Mn2CoLi3O6 (space group C2, #5) | r2SCAN+U shifted to the HSE06 gap | computed onset above band gap: 0.04 eV | onset of direct absorption at 10 per μm: 2.78 eV | direct absorption at 589 nm: 0.00 per μm | efficiency of an ideal solar cell 0.5 μm thick by direct absorption: 7.9 %
PuPbCsCl6 (space group C2, #5) | r2SCAN+U | magnetisation: 0.16 T